Relaxed structures from a DFT study of the reaction Si-Si + H2S → Si-SH + H-Si of one molecule with one Si-Si bond in hydrogenated amorphous silicon, with 10% H (modelled as H12Si108)

They can include metastable forms, forms that only their symmetry keeps from distorting, and reference structures, such as a clean host or a free molecule. Many lattices were held, and may come from another functional. Learned potentials proposed many of the starting structures, and made any amorphous part.

A cell of the film after the reaction (14 H, 1 S and 108 Si atoms), relaxed in r2SCAN+rVV10:
123
Lattice="12.8895 0.1706 -0.2173 0.1676 13.565 -0.2378 -0.2162 -0.2357 13.3633" pbc="T T T"
H 11.983 3.559 -0.222
Si 12.383 2.127 -0.131
Si 4.053 8.987 0.126
Si 11.508 10.703 0.196
Si 4.78 13.258 0.198
Si 6.181 6.194 0.403
H 10.995 7.053 0.524
Si 8.432 5.317 0.565
Si 9.538 7.364 0.633
Si 0.882 11.145 0.674
H 11.269 13.517 1.05
Si 7.226 9.946 1.196
Si 8.55 13.354 1.224
Si 3.163 3.426 1.254
H 1.838 4.125 1.274
Si 6.557 12.154 1.335
Si 5.71 8.21 1.579
Si 7.124 1.845 1.736
Si 2.762 10.065 1.77
Si 11.988 1.027 1.859
Si 4.771 5.03 1.867
Si 3.182 13.386 1.932
S 0.173 7.679 1.987
Si 0.946 12.899 2.174
Si 8.183 3.805 2.342
H 0.109 6.363 2.277
Si 9.105 9.064 2.274
Si 10.872 10.593 2.515
Si 2.128 7.991 2.739
H 10.841 6.488 2.948
Si 3.376 1.879 3.016
Si 9.66 12.627 3.174
H 12.773 4.719 3.273
Si 3.883 11.616 3.291
Si 3.668 6.388 3.393
Si 6.442 4.768 3.537
Si 5.998 12.582 3.545
Si 5.601 1.447 3.608
Si 10.703 1.083 3.771
Si 4.997 8.309 3.878
Si 9.358 2.914 4.147
H 1.96 8.479 4.293
Si 10.503 6.739 4.378
Si 8.672 8.183 4.398
Si 12.366 10.464 4.407
Si 0.675 12.331 4.476
Si 6.721 6.916 4.576
Si 7.968 12.037 4.727
Si 0.443 4.665 4.88
Si 2.751 4.813 5.013
Si 2.752 2.38 5.224
Si 5.916 3.219 5.212
Si 2.841 12.055 5.305
Si 10.094 4.706 5.406
Si 12.167 0.747 5.477
Si 0.941 8.527 5.531
Si 12.472 6.835 5.568
Si 7.903 2.215 5.848
Si 8.621 10.072 5.858
Si 0.525 2.595 5.997
H 11.253 4.222 6.222
Si 10.915 10.756 6.226
Si 7.568 0.072 6.659
Si 3.375 0.534 6.681
Si 6.774 6.347 6.842
Si 3.329 10.455 6.937
Si 11.371 13 6.903
Si 3.254 5.681 7.133
Si 2.792 8.146 7.089
Si 5.315 4.543 7.156
Si 8.814 5.283 7.205
Si 5.45 -0.001 7.701
Si 8.35 3.155 7.902
Si 12.067 7.338 7.862
Si 12.104 9.694 7.928
Si 7.371 10.11 7.914
Si 5.275 11.297 8.059
Si 9.415 13.382 8.066
Si 1.284 10.738 8.212
Si 0.811 2.934 8.317
Si 6.655 7.954 8.574
Si 0.35 12.827 8.566
Si 1.926 0.888 8.654
Si 10.146 6.288 8.78
Si 6.29 3.386 8.965
Si 2.128 4.754 9.065
Si 9.758 1.918 9.228
Si 8.95 11.356 9.281
Si 2.575 8.025 9.478
Si 11.857 3.007 9.608
Si 5.501 1.255 9.694
Si 0.785 6.559 9.686
Si 8.253 6.974 9.944
Si 11.109 10.502 9.915
Si 4.864 7.651 10.096
Si 2.194 10.155 10.245
Si 4.338 11.05 10.222
Si 12.317 12.531 10.448
Si 7.192 4.909 10.508
Si 3.284 1.051 10.627
Si 10.881 4.972 10.601
H 12.538 2.229 10.696
Si 3.338 4.614 11.22
Si 6.954 0.557 11.444
Si 8.97 1.809 11.393
Si 12.285 6.771 11.378
Si 8.082 11.904 11.373
Si 5.313 5.818 11.482
Si 5.118 9.404 11.601
Si 3.418 12.641 11.58
Si 11.049 8.902 11.701
Si 8.948 4.127 11.859
Si 8.842 8.138 11.897
Si 1.311 11.602 11.895
Si 10.808 0.449 11.983
H 2.362 5.376 12.07
Si 7.295 9.85 12.258
Si 3.627 2.599 12.4
H 0.161 6.259 12.826
Si 9.844 12.361 12.9
H 2.885 7.682 13.027
H 0.731 1.6 13.126
Si 5.582 1.422 13.175

A cell of the film with the gas or its products, at a minimum along the reaction's path (14 H, 1 S and 108 Si atoms), relaxed in r2SCAN+rVV10:
123
Lattice="13.0923 -0.1068 0.4186 -0.1023 13.1515 -0.1951 0.4196 -0.1973 13.6696" pbc="T T T"
H 2.52 1.567 0.057
Si 6.374 7.125 0.109
H 3.45 3.347 0.326
H 5.125 1.647 0.422
Si 9.155 2.619 0.428
Si 2.051 6.009 0.382
Si 12.269 4.69 0.604
Si 8.816 10.145 0.57
Si 4.502 8.51 0.654
Si 4.916 10.826 0.668
Si 9.533 12.282 1.131
Si 5.868 5.074 1.349
Si 11.338 2.679 1.383
Si 3.551 4.387 1.396
H 5.722 0.286 1.69
S 5.518 1.626 1.711
Si 0.127 6.327 1.715
Si 3.063 11.775 1.748
Si 11.782 12.337 1.743
Si 6.825 10.61 1.841
Si 7.854 3.873 1.903
Si 9.297 5.773 2.042
Si 7.806 7.524 1.996
Si 12.911 10.191 1.963
Si 9.648 8.939 2.361
Si 11.863 8.196 2.622
Si 4.297 7.946 2.93
Si 8.068 12.189 2.912
Si 3.222 0.658 3.18
Si 6.09 6.514 3.181
Si 1.427 10.799 3.154
Si 2.747 3.039 3.321
Si 11.654 2.563 3.721
Si 5.822 9.524 3.723
Si 0.74 6.004 3.988
Si 1.141 12.971 4.01
Si 12.084 0.234 4.07
Si 7.781 2.952 4.096
Si 9.24 10.54 4.084
Si 0.562 3.641 4.235
Si 10.004 6.007 4.357
Si 7.336 0.672 4.52
Si 2.721 7.347 4.565
Si 5.001 0.146 4.834
Si 11.953 7.3 4.808
Si 9.899 3.727 4.881
Si 1.577 9.342 5.002
Si 7.687 9.184 5.177
Si 4.898 11.031 5.285
Si 10.598 12.052 5.271
Si 3.795 3.322 5.42
Si 6.166 3.821 5.549
Si 6.338 6.111 5.465
Si 8.481 7.105 5.876
Si 1.953 12.796 6.175
Si 8.754 0.046 6.31
Si 4.285 6.85 6.415
Si 2.86 10.666 6.385
Si 3.852 1.219 6.548
Si 12.643 8.761 6.533
Si 6.399 10.169 6.85
Si 12.902 3.355 6.95
Si 11.61 10.88 7.048
Si 10.54 3.542 7.107
Si 3.117 4.885 7.065
Si 8.958 1.918 7.697
Si 6.931 3.226 7.688
Si 7.887 11.677 7.719
Si 0.868 5.228 7.78
Si 13.197 12.448 7.921
Si 5.429 8.329 7.994
Si 9.2 7.895 8.115
Si 9.648 10.25 8.257
Si 13.07 1.573 8.439
Si 5.147 1.904 8.397
Si 12.997 7.26 8.402
Si 2.457 10.163 8.689
H 4.517 6.211 8.826
Si 3.607 3.546 8.94
H 7.477 12.512 8.877
Si 10.267 4.704 9.156
Si 7.225 7.241 9.246
H 5.295 12.033 9.357
H 5.465 0.936 9.477
Si 1.638 2.44 9.488
Si 6.788 4.915 9.486
Si 10.896 6.91 9.476
Si 1.064 11.861 9.488
Si 1.335 8.264 9.617
Si 4.293 9.263 9.758
Si 9.215 1.584 9.968
Si 4.487 5.404 10.104
Si 11.556 1.583 10.204
Si 0.742 4.504 10.157
Si 5.615 11.02 10.399
H 3.675 0.317 10.492
Si 10.034 10.731 10.503
H 7.089 10.806 10.461
Si 8.562 3.853 10.559
Si 2.217 0.562 10.704
Si 11.615 3.771 10.839
Si 3.308 7.42 10.827
Si 12.301 11.027 11.107
Si 9.387 12.908 11.231
Si 7.32 7.889 11.603
H 6.262 8.94 11.765
Si 11.105 7.535 11.903
Si 13.051 8.94 11.853
Si 11.788 0.046 12.008
Si 9.33 9.058 12.055
Si 1.461 4.475 12.414
Si 4.795 11.768 12.411
H 2.111 3.131 12.485
Si 9.897 4.051 12.45
H 5.202 0.072 12.774
Si 1.927 0.552 12.994
Si 3.03 7.838 13.111
Si 1.389 9.531 13.242
Si 2.588 11.557 13.207
Si 8.858 0.27 13.542
Si 10.862 5.802 13.603
H 7.435 -0.01 13.847
Si 12.808 0.649 14.03

A cell of the film after the reaction (14 H, 1 S and 108 Si atoms), relaxed in r2SCAN+rVV10:
123
Lattice="13.0923 -0.1068 0.4186 -0.1023 13.1515 -0.1951 0.4196 -0.1973 13.6696" pbc="T T T"
H 6.955 0.414 0.31
Si 9.203 2.631 0.431
H 3.318 3.384 0.431
Si 2.041 6.041 0.384
Si 8.84 10.158 0.543
Si 5.029 10.593 0.48
Si 12.293 4.693 0.605
Si 4.565 8.336 0.562
H 4.359 1.748 0.694
Si 9.507 12.31 1.112
Si 5.888 5.008 1.339
Si 11.377 2.683 1.39
Si 3.54 4.454 1.449
S 5.056 1.284 1.748
Si 0.12 6.341 1.719
Si 3.171 11.244 1.707
Si 11.759 12.347 1.712
Si 6.836 10.587 1.803
Si 7.869 3.842 1.906
Si 7.807 7.51 1.948
Si 12.874 10.194 1.898
Si 9.306 5.764 2.03
Si 9.642 8.937 2.326
H 3.797 12.337 2.519
Si 11.851 8.202 2.588
Si 4.32 7.925 2.881
Si 8.037 12.195 2.881
Si 1.399 10.705 3.107
Si 3.483 0.978 3.241
Si 6.112 6.491 3.155
Si 2.775 3.25 3.456
Si 11.708 2.564 3.728
Si 5.837 9.516 3.68
Si 1.328 12.973 3.768
Si 12.192 0.23 4.022
Si 0.73 6.049 3.996
Si 9.25 10.558 4.041
Si 7.803 2.961 4.1
Si 0.558 3.707 4.285
Si 10.026 6.009 4.341
Si 7.399 0.692 4.522
Si 2.743 7.353 4.54
Si 11.951 7.343 4.787
Si 5.101 0.206 4.921
Si 9.932 3.728 4.877
Si 1.579 9.336 5.004
Si 7.709 9.189 5.142
Si 4.93 11.051 5.244
Si 10.669 12.047 5.217
Si 3.843 3.402 5.52
Si 6.363 6.131 5.452
Si 6.21 3.844 5.571
Si 8.509 7.118 5.856
Si 2 12.84 6.033
Si 8.837 0.064 6.28
Si 2.883 10.702 6.33
Si 4.31 6.879 6.406
Si 12.648 8.771 6.532
Si 3.885 1.262 6.592
Si 6.427 10.181 6.814
Si 12.91 3.401 6.985
Si 11.639 10.899 7.027
Si 10.55 3.571 7.114
Si 3.152 4.941 7.147
Si 0.157 12.604 7.392
Si 8.989 1.926 7.694
Si 6.96 3.23 7.704
Si 7.923 11.694 7.666
Si 0.888 5.256 7.807
Si 5.46 8.351 7.975
Si 9.232 7.914 8.094
Si 9.674 10.273 8.238
Si 13.102 1.598 8.443
Si 13.003 7.276 8.393
Si 5.164 1.939 8.454
Si 2.484 10.195 8.636
H 7.501 12.532 8.819
H 4.575 6.243 8.85
Si 3.636 3.587 9.01
Si 10.281 4.721 9.165
Si 7.259 7.255 9.217
H 5.321 12.044 9.3
Si 1.083 11.899 9.408
H 5.5 0.974 9.531
Si 1.66 2.46 9.514
Si 6.827 4.933 9.487
Si 10.914 6.926 9.475
Si 1.359 8.3 9.572
Si 4.304 9.284 9.725
Si 9.231 1.588 9.967
Si 4.534 5.449 10.137
Si 11.57 1.577 10.199
Si 0.752 4.523 10.174
Si 5.628 11.036 10.35
H 7.101 10.8 10.412
H 3.691 0.326 10.5
Si 10.03 10.758 10.49
Si 8.584 3.858 10.567
Si 2.23 0.557 10.709
Si 11.632 3.767 10.837
Si 3.312 7.45 10.802
Si 12.314 11.065 11.043
Si 9.451 -0.228 11.452
Si 7.365 7.861 11.574
H 6.287 8.89 11.755
Si 13.083 8.987 11.804
Si 11.144 7.559 11.895
Si 11.764 0.047 12.007
Si 9.356 9.066 12.037
Si 1.484 4.482 12.421
Si 4.849 11.753 12.381
H 2.155 3.149 12.479
Si 9.925 4.063 12.453
H 5.367 0.009 12.82
Si 1.934 0.539 13.012
Si 3.019 7.847 13.081
Si 1.415 9.578 13.199
Si 2.667 11.578 13.246
Si 8.802 0.324 13.568
Si 10.893 5.815 13.599
H 2.894 1.437 13.717
Si 6.855 6.796 13.707
Si 12.81 0.649 14.01

A cell of the film with the gas or its products, at a minimum along the reaction's path (14 H, 1 S and 108 Si atoms), relaxed in r2SCAN+rVV10:
123
Lattice="13.0923 -0.1068 0.4186 -0.1023 13.1515 -0.1951 0.4196 -0.1973 13.6696" pbc="T T T"
H 3.41 3.442 0.342
Si 9.16 2.752 0.412
Si 2.045 6.116 0.358
H 6.911 0.533 0.458
Si 12.271 4.804 0.586
Si 4.493 8.59 0.636
Si 8.817 10.262 0.554
Si 4.929 10.883 0.652
Si 9.508 12.41 1.114
Si 11.34 2.795 1.366
Si 3.541 4.499 1.385
Si 5.859 5.163 1.351
Si 0.13 6.44 1.7
Si 3.087 11.873 1.701
Si 11.765 12.452 1.723
Si 6.826 10.7 1.833
Si 7.837 3.976 1.885
Si 12.906 10.307 1.943
Si 9.279 5.887 2.027
Si 7.793 7.64 1.974
Si 9.65 9.046 2.337
Si 11.866 8.304 2.604
Si 4.295 8.045 2.917
Si 8.061 12.281 2.902
Si 3.296 0.76 3.136
Si 1.446 10.905 3.115
Si 6.09 6.618 3.171
Si 2.794 3.154 3.298
Si 11.664 2.674 3.702
Si 5.825 9.62 3.711
Si 12.116 0.348 4.043
Si 0.751 6.11 3.97
Si 7.774 3.057 4.072
Si 9.251 10.644 4.068
Si 1.298 -0.062 4.155
Si 0.579 3.742 4.211
Si 10 6.11 4.343
Si 7.344 0.782 4.489
Si 2.722 7.462 4.554
Si 5.024 0.262 4.799
Si 11.955 7.4 4.788
Si 9.899 3.826 4.859
Si 1.577 9.46 4.981
Si 7.695 9.292 5.165
Si 10.619 12.163 5.246
Si 4.897 11.145 5.259
Si 3.807 3.447 5.402
Si 6.174 3.937 5.532
Si 6.341 6.228 5.457
Si 8.486 7.215 5.87
Si 1.961 12.923 6.142
Si 8.768 0.167 6.279
Si 4.285 6.968 6.403
Si 2.858 10.79 6.367
Si 3.863 1.339 6.504
Si 12.642 8.873 6.51
Si 6.401 10.291 6.823
Si 12.905 3.466 6.931
Si 11.612 10.993 7.035
Si 10.541 3.647 7.086
Si 3.117 5 7.053
Si 8.955 2.028 7.689
Si 6.932 3.337 7.67
Si 7.892 11.8 7.687
Si 0.866 5.343 7.764
Si 13.2 12.571 7.883
Si 5.423 8.461 7.978
Si 9.204 8.021 8.105
Si 9.647 10.379 8.253
Si 13.053 1.686 8.437
Si 5.139 2.014 8.361
Si 13 7.379 8.381
Si 2.443 10.294 8.676
H 4.516 6.34 8.796
H 7.476 12.636 8.842
Si 3.608 3.656 8.928
Si 10.287 4.826 9.123
Si 7.223 7.371 9.223
H 5.443 0.997 9.395
Si 6.795 5.046 9.446
H 5.307 12.168 9.361
Si 1.634 2.554 9.473
Si 10.902 7.031 9.458
Si 1.041 11.992 9.468
Si 1.329 8.39 9.599
Si 4.284 9.4 9.743
Si 9.193 1.698 9.97
Si 0.734 4.617 10.139
Si 4.486 5.528 10.071
Si 11.53 1.672 10.204
H 7.089 10.911 10.443
Si 5.617 11.149 10.399
H 3.672 0.423 10.47
Si 8.58 3.995 10.52
Si 9.985 10.88 10.509
Si 2.218 0.678 10.688
Si 11.608 3.871 10.816
Si 3.304 7.546 10.805
Si 12.267 11.163 11.089
H 6.454 1.964 11.321
Si 9.384 -0.105 11.495
Si 7.31 7.992 11.589
H 6.245 9.036 11.755
Si 13.035 9.073 11.828
Si 11.1 7.655 11.887
Si 11.707 0.153 12.035
H 6.027 3.754 11.954
Si 9.318 9.172 12.042
S 5.72 2.49 12.321
Si 9.893 4.176 12.427
Si 1.46 4.577 12.393
Si 4.809 11.861 12.43
H 2.108 3.233 12.466
H 5.236 0.132 12.925
Si 1.918 0.665 12.974
Si 3.017 7.948 13.09
Si 1.381 9.649 13.217
Si 2.586 11.671 13.177
Si 8.737 0.439 13.63
Si 10.861 5.917 13.591
H 2.911 1.49 13.721
Si 6.783 7.008 13.759
Si 12.799 0.761 14.013

A cell of the film with the gas or its products, at a minimum along the reaction's path (14 H, 1 S and 108 Si atoms), relaxed in r2SCAN+rVV10:
123
Lattice="13.0923 -0.1068 0.4186 -0.1023 13.1515 -0.1951 0.4196 -0.1973 13.6696" pbc="T T T"
H 3.461 3.397 0.348
Si 2.078 6.096 0.331
H 6.906 0.597 0.398
Si 9.2 2.751 0.377
Si 8.803 10.239 0.517
Si 12.284 4.819 0.568
Si 4.471 8.572 0.625
Si 4.922 10.859 0.651
Si 9.489 12.395 1.065
Si 11.373 2.8 1.347
Si 5.876 5.148 1.336
Si 3.57 4.476 1.373
Si 0.168 6.444 1.682
Si 3.076 11.864 1.672
Si 11.748 12.444 1.681
Si 6.824 10.675 1.815
Si 7.867 3.964 1.854
Si 12.898 10.302 1.908
Si 9.289 5.886 1.997
Si 7.793 7.63 1.961
Si 9.658 9.03 2.298
Si 11.876 8.294 2.574
Si 4.291 8.01 2.914
Si 8.062 12.264 2.867
Si 3.295 0.762 3.097
Si 1.441 10.889 3.079
Si 6.099 6.598 3.166
Si 2.829 3.18 3.325
Si 11.69 2.664 3.683
Si 5.831 9.59 3.69
Si 1.191 13.081 3.905
Si 12.111 0.331 4.005
Si 7.802 3.041 4.039
Si 0.765 6.104 3.959
Si 9.257 10.624 4.028
Si 0.606 3.737 4.198
Si 10.011 6.097 4.314
Si 7.353 0.767 4.457
Si 2.738 7.443 4.581
Si 5.028 0.236 4.729
Si 9.928 3.817 4.834
Si 11.961 7.39 4.757
Si 1.577 9.447 4.947
Si 7.707 9.273 5.139
Si 4.903 11.128 5.226
Si 10.625 12.131 5.207
Si 3.844 3.47 5.449
Si 6.212 3.923 5.51
Si 6.361 6.215 5.456
Si 8.5 7.198 5.85
Si 1.942 12.92 6.086
Si 8.786 0.138 6.239
Si 2.849 10.803 6.309
Si 3.866 1.303 6.423
Si 4.328 6.978 6.441
Si 12.644 8.857 6.478
Si 6.414 10.277 6.795
Si 12.97 3.48 6.919
Si 11.595 10.964 7.01
Si 10.606 3.635 7.052
Si 3.236 5.019 7.199
Si 9.034 1.992 7.638
Si 6.998 3.251 7.612
Si 7.904 11.786 7.659
Si 0.937 5.346 7.794
Si 13.181 12.57 7.831
Si 5.42 8.48 7.994
Si 9.162 7.965 8.108
Si 5.206 1.88 8.225
Si 9.63 10.338 8.238
Si 13.009 7.373 8.347
Si 13.103 1.685 8.402
Si 2.418 10.36 8.608
H 7.501 12.629 8.813
Si 3.735 3.51 8.956
Si 10.4 4.796 9.1
Si 7.156 7.28 9.225
H 5.49 0.863 9.261
Si 1.712 2.504 9.424
Si 6.871 4.915 9.382
Si 10.912 7.016 9.424
Si 1.004 12.016 9.429
H 5.413 12.279 9.423
Si 1.258 8.496 9.546
Si 4.274 9.54 9.689
Si 9.268 1.677 9.918
Si 0.83 4.564 10.131
Si 11.592 1.67 10.172
H 3.838 6.497 10.215
Si 8.685 3.956 10.441
Si 5.653 11.216 10.426
H 3.68 0.338 10.457
H 7.108 10.893 10.472
Si 9.966 10.87 10.488
Si 2.235 0.646 10.673
Si 5.052 4.245 10.723
Si 3.198 7.754 10.71
Si 11.704 3.861 10.803
Si 12.244 11.181 11.066
Si 9.391 -0.103 11.454
Si 7.277 7.952 11.574
S 5.739 2.445 11.724
H 6.203 8.991 11.709
H 4.629 5.158 11.822
Si 11.09 7.649 11.85
Si 12.998 9.103 11.806
Si 11.712 0.166 12.008
Si 9.287 9.146 12.004
Si 9.95 4.16 12.379
Si 1.483 4.55 12.399
H 2.084 3.187 12.518
Si 4.814 11.876 12.456
H 6.199 3.103 12.813
H 5.208 0.142 13.001
Si 1.925 0.645 12.955
Si 3.013 7.934 13.039
Si 1.368 9.633 13.187
Si 2.581 11.646 13.15
Si 8.742 0.453 13.583
Si 10.87 5.917 13.561
H 2.927 1.458 13.702
Si 6.775 6.998 13.758
Si 12.807 0.758 13.986

A cell of the film after the reaction (14 H, 1 S and 108 Si atoms), relaxed in r2SCAN+rVV10:
123
Lattice="13.0923 -0.1068 0.4186 -0.1023 13.1515 -0.1951 0.4196 -0.1973 13.6696" pbc="T T T"
Si 6.362 7.216 0.096
Si 2.085 6.128 0.347
H 6.917 0.615 0.41
Si 9.206 2.778 0.383
H 3.421 3.426 0.385
Si 8.81 10.263 0.525
Si 12.294 4.845 0.58
Si 4.481 8.601 0.628
Si 4.932 10.892 0.655
Si 9.497 12.419 1.073
Si 5.887 5.16 1.327
Si 11.377 2.828 1.357
Si 3.575 4.513 1.396
Si 0.172 6.472 1.694
Si 3.086 11.893 1.68
Si 11.756 12.468 1.691
Si 6.832 10.702 1.823
Si 7.872 3.986 1.858
Si 12.908 10.327 1.915
Si 9.293 5.909 2.007
Si 7.795 7.652 1.971
Si 9.661 9.053 2.307
Si 11.88 8.321 2.582
Si 4.3 8.034 2.919
Si 8.071 12.289 2.876
Si 3.301 0.791 3.108
Si 1.45 10.916 3.087
Si 6.1 6.608 3.164
Si 2.834 3.21 3.342
Si 11.697 2.689 3.693
Si 5.837 9.614 3.696
Si 12.117 0.356 4.016
Si 7.808 3.066 4.046
Si 0.77 6.131 3.97
Si 9.262 10.648 4.037
Si 1.299 -0.045 4.11
Si 0.611 3.765 4.209
Si 10.017 6.123 4.322
Si 7.359 0.792 4.465
Si 2.746 7.47 4.588
Si 5.034 0.262 4.741
Si 9.934 3.842 4.842
Si 11.966 7.417 4.765
Si 1.584 9.473 4.955
Si 7.711 9.297 5.146
Si 4.911 11.152 5.232
Si 10.63 12.155 5.217
Si 3.852 3.493 5.463
Si 6.219 3.947 5.518
Si 6.364 6.239 5.457
Si 8.503 7.221 5.856
Si 1.95 12.947 6.096
Si 8.79 0.161 6.247
Si 2.856 10.829 6.317
Si 3.875 1.33 6.437
Si 4.333 6.998 6.446
Si 12.65 8.884 6.485
Si 6.419 10.3 6.803
Si 12.979 3.505 6.931
Si 11.601 10.989 7.021
Si 10.615 3.656 7.058
Si 3.246 5.04 7.216
Si 9.039 2.016 7.646
Si 6.998 3.266 7.62
Si 7.908 11.809 7.668
Si 0.947 5.372 7.805
Si 13.19 12.595 7.842
Si 5.426 8.499 7.998
Si 9.163 7.983 8.117
Si 5.208 1.898 8.248
Si 9.634 10.359 8.249
Si 13.116 1.712 8.415
Si 13.015 7.399 8.354
Si 2.428 10.385 8.616
H 7.506 12.652 8.822
Si 3.753 3.538 8.982
Si 10.424 4.82 9.103
Si 7.156 7.297 9.24
H 5.503 0.866 9.262
Si 1.726 2.537 9.434
Si 6.881 4.927 9.39
Si 10.918 7.042 9.432
Si 1.018 12.044 9.44
H 5.405 12.277 9.412
Si 1.256 8.529 9.552
Si 4.278 9.549 9.696
Si 9.278 1.705 9.925
Si 0.843 4.596 10.145
Si 11.603 1.702 10.184
H 3.803 6.507 10.199
Si 8.713 3.993 10.447
Si 5.657 11.226 10.424
H 3.698 0.384 10.479
H 7.112 10.91 10.47
Si 9.975 10.897 10.497
Si 2.246 0.677 10.68
Si 3.188 7.769 10.71
Si 11.721 3.893 10.817
Si 5.071 4.296 10.756
Si 12.254 11.212 11.076
Si 9.401 -0.075 11.463
Si 7.284 7.976 11.585
H 6.21 9.015 11.717
S 5.968 2.641 11.827
H 4.601 5.243 11.805
Si 13.002 9.133 11.815
Si 11.097 7.675 11.859
Si 11.722 0.196 12.017
Si 9.293 9.172 12.011
Si 9.965 4.19 12.39
Si 1.495 4.58 12.412
H 2.102 3.219 12.531
Si 4.824 11.902 12.452
H 4.878 2.377 12.577
H 5.231 0.171 12.98
Si 1.926 0.664 12.961
Si 3.023 7.959 13.042
Si 1.379 9.658 13.193
Si 2.592 11.671 13.157
Si 8.751 0.48 13.593
Si 10.881 5.945 13.574
H 2.931 1.475 13.711
Si 12.811 0.785 13.998

A cell of the film with the gas or its products, at a minimum along the reaction's path (14 H, 1 S and 108 Si atoms), relaxed in r2SCAN+rVV10:
123
Lattice="12.8895 0.1706 -0.2173 0.1676 13.565 -0.2378 -0.2162 -0.2357 13.3633" pbc="T T T"
Si 12.241 1.887 -0.227
Si 4.003 8.935 0.14
Si 11.507 10.614 0.204
Si 4.781 13.215 0.186
Si 6.269 6.176 0.374
Si 8.518 5.27 0.566
H 11.101 7.119 0.66
Si 9.616 7.321 0.68
Si 0.882 11.058 0.693
H 11.255 13.13 1.033
H 2.118 4.199 1.075
Si 3.35 3.369 1.168
Si 7.223 9.907 1.209
Si 8.55 13.28 1.214
Si 6.542 12.11 1.334
Si 5.701 8.17 1.527
Si 7.155 1.787 1.714
H 12.871 4.071 1.692
Si 11.829 0.8 1.762
H 1.045 2.271 1.815
Si 4.906 4.961 1.817
Si 2.736 9.983 1.843
Si 3.158 13.411 1.89
Si 0.93 12.855 2.15
Si 8.209 3.753 2.328
Si 9.083 9.003 2.298
Si 10.881 10.496 2.53
S 0.395 2.958 2.774
Si 3.465 1.87 3.011
H 11.058 6.719 3.03
Si 9.634 12.512 3.173
Si 3.552 6.133 3.279
Si 3.851 11.655 3.259
Si 2.51 8.175 3.406
Si 5.997 12.537 3.545
Si 5.662 1.388 3.6
Si 6.488 4.734 3.55
H 12.542 5.027 3.642
Si 10.661 0.962 3.728
Si 4.913 8.109 3.775
Si 9.385 2.845 4.112
Si 10.547 6.778 4.434
Si 8.635 8.138 4.422
Si 12.426 10.37 4.398
Si 0.672 12.284 4.457
Si 6.68 6.858 4.655
Si 7.952 11.965 4.734
Si 0.419 4.739 5.132
Si 2.738 4.736 5.051
Si 2.746 2.325 5.219
Si 5.959 3.169 5.205
Si 10.107 4.684 5.328
Si 1.098 8.404 5.284
Si 2.835 12.02 5.299
Si 12.15 0.702 5.44
Si 12.48 6.911 5.74
Si 7.946 2.165 5.836
Si 8.628 10.02 5.873
Si 0.518 2.551 6.032
H 11.276 4.206 6.134
Si 10.947 10.678 6.204
Si 7.589 0.022 6.646
Si 3.379 0.487 6.679
Si 6.793 6.274 6.905
Si 3.338 10.401 6.923
Si 11.383 12.931 6.874
Si 3.305 5.638 7.138
Si 2.786 8.095 7.055
Si 5.34 4.46 7.165
Si 8.871 5.243 7.181
Si 5.633 13.499 7.437
Si 8.4 3.112 7.88
Si 7.384 10.049 7.921
Si 12.083 7.352 7.988
Si 12.124 9.671 7.951
Si 5.286 11.236 8.056
Si 9.434 13.316 8.055
Si 1.309 10.682 8.21
Si 0.842 2.867 8.345
Si 0.36 12.764 8.548
Si 6.682 7.9 8.615
Si 1.941 0.82 8.655
Si 10.17 6.233 8.808
Si 6.334 3.3 8.958
Si 2.154 4.707 9.061
Si 9.791 1.858 9.209
Si 8.96 11.289 9.28
Si 2.589 7.972 9.458
Si 11.892 2.936 9.633
Si 5.525 1.166 9.67
Si 0.822 6.502 9.753
Si 11.113 10.43 9.913
Si 8.275 6.893 9.977
Si 4.869 7.592 10.1
Si 2.219 10.1 10.241
Si 4.366 10.986 10.228
Si 12.332 12.425 10.422
Si 7.217 4.825 10.513
Si 3.31 0.956 10.603
Si 10.914 4.9 10.621
H 12.571 2.162 10.725
Si 3.377 4.544 11.203
Si 6.963 0.438 11.408
Si 8.952 1.721 11.35
Si 12.313 6.702 11.443
Si 8.068 11.791 11.365
Si 5.343 5.76 11.474
Si 5.102 9.331 11.621
Si 3.423 12.564 11.58
Si 11.068 8.835 11.702
Si 10.726 0.272 11.869
Si 8.975 4.039 11.861
Si 8.87 8.058 11.932
Si 1.319 11.516 11.907
H 2.391 5.255 12.083
Si 3.718 2.511 12.328
Si 7.288 9.751 12.268
H 0.133 6.217 12.938
Si 9.822 12.246 12.901
Si 5.637 1.338 13.137
H 0.616 1.399 13.123
H 11.65 3.094 13.096
H 2.853 7.614 13.054
